DFT results

- α-cristobalite SiO2(101) with 4.9 single silanols per nm², surface O atom (bonded to Si, and to Ti of the adsorbate; 0.1 Å below the adsorbate-free surface's top heavy atom) beside reacted Ti(NEtMe)4 (turned into C12H33N4Ti (with H from the slab, on O)), coverage 0.61 per nm²: r2SCAN on r2SCAN+rVV10 geometries (remark: other products may be lower) Bader effective charge of oxygen in the ground state -1.50 e, final-state Bader charge of O, including the core-hole charge -0.86 e
- adsorbate-free Mo (110) facet, O atom (in CH3O; bonded to C, and to 3 Mo of the surface) of reacted MeOH (split into CH3O (on Mo) and H (on Mo)), adsorbate coverage of 0.89 per nm²: r2SCAN on r2SCAN+rVV10 geometries (remark: other products may be lower) Bader effective charge of oxygen in the ground state -1.21 e, final-state Bader charge of O, including the core-hole charge -0.78 e, extra electrons in the adsorbate's Bader volumes with the core hole relative to the ground state (overestimate of charge transfer) 0.46
- bare monoclinic ZrO2(-111), surface O atom (bonded to O and 3 Zr; 2.4 Å below the adsorbate-free surface's top heavy atom) beside reacted XeF2 (split into Xe (on Zr) and 2 × F (on Zr)), coverage 0.75 per nm²: r2SCAN on r2SCAN+rVV10 geometries (remark: other products may be lower) Bader effective charge of oxygen in the ground state -0.76 e, final-state Bader charge of O, including the core-hole charge -0.45 e
- OH-terminated amorphous HfO$_2$ (6.7 OH nm⁻²), surface O atom (bonded to Hf, and to Si of the adsorbate; accepting an H bond from O; 1.1 Å below the adsorbate-free surface's top heavy atom) beside reacted Si2Cl6 (split into Cl5Si2 (on O) and Cl (with no bond to the surface)), adsorbate coverage of 0.84 per nm²: r2SCAN on r2SCAN+rVV10 geometries (remark: one small patch, and a learned potential made the glass; other products may be lower) Bader effective charge of oxygen in the ground state -1.50 e, final-state Bader charge of O, including the core-hole charge -0.87 e
- InGaZnO4 (P2/m), vacancy of Zn, Ga and Zn ordered in rows, charge -2: r²SCAN Bader charge of one O atom 2.0 Å from the defect center -1.21 e, mean Bader charge on 3 O atoms at 2.1 Å from the defect centre -1.27 e, Bader charge of one O atom 2.6 Å from the defect center -1.29 e, Bader charge of one Zn atom 3.1 Å from the defect center 1.35 e, mean Bader charge on 2 Ga atoms at 3.1 Å from the defect centre 1.93 e, mean Bader charge on 2 Zn atoms at 3.2 Å from the defect centre 1.33 e
- hydroxylated α-Al$_2$O$_3$(0001) (15.3 bridging OH/nm²), surface O atom (bonded to H and Al, and to Si of the adsorbate; donating an H bond to O; 0.3 Å above the adsorbate-free surface's top heavy atom) beside intact adsorbed SiF4, adsorbate coverage of 0.73 per nm²: r2SCAN on r2SCAN+rVV10 geometries (remark: a bond of the surface opens) Bader effective charge of oxygen in the ground state -1.55 e, final-state Bader charge of O, including the core-hole charge -0.94 e
- hydroxylated β-Ga2O3(010), with 5.8 terminal OH and 5.8 bridging OH per nm², surface O atom (bonded to 4 Ga; 3.3 Å below the surface's top heavy atom; one of 4 alike): r2SCAN on r2SCAN+rVV10 geometries Bader effective charge of oxygen in the ground state -1.30 e, final-state Bader charge of O, including the core-hole charge -0.81 e, range of initial-state O 1s core-level shifts among like atoms (max − min) 0.06 eV
- clean (100) surface of silicon with p(2×2) ordering of buckled dimers, O atom (bonded to C, and to Si of the surface; O-C 1.31 Å, O-surface Si 1.83 Å) of intact adsorbed Cr(CO)6, adsorbate coverage of 0.85 per nm²: r2SCAN on r2SCAN+rVV10 geometries Bader effective charge of oxygen in the ground state -1.31 e
- monoclinic HZO (HfZrO$_4$) (Pc, monoclinic), Hf-site Al (AlHf), polar orthorhombic phase, Hf and Zr in alternate (001) planes, charge -1, atom: O with 1 Al at 2.04 Å, 2 Zr at 2.10 to 2.26 Å and 1 Hf at 2.33 Å, 2.0 Å from the defect: r²SCAN ground-state partial charge on oxygen from Bader analysis -1.42 e, Δq$_{Bader}$(O) relative to the pristine bulk -0.08 e
- α-tin monoxide, H–H defect pair (H$_\text{i}$–H$_\text{i}$), charge 0, atom: O with 4 Sn at 2.19 to 2.25 Å, 2.3 Å from the defect: r²SCAN ground-state partial charge on oxygen from Bader analysis -1.31 e, Δq$_{Bader}$(O) relative to the pristine bulk 0.01 e